{"formula": "amorphous indium gallium zinc oxide with an atomic ratio of In:Ga:Zn = 1:4:1", "case": "O atom (bonded to 3 Ga; 2.75 Å from the defect) at an O vacancy (charge +2; the missing O was bonded to 2 Ga and 1 Zn; nearest metals Ga at 2.2 Å, Zn at 2.5 Å, Ga at 2.9 Å, Ga at 3.0 Å and Ga at 3.2 Å)", "xc": "LAK on r2SCAN geometries", "remark": "such values missed their lab check; a learned potential made the glass; includes a lasting rearrangement of the glass", "¹⁷O C_Q [MHz]": 5.71}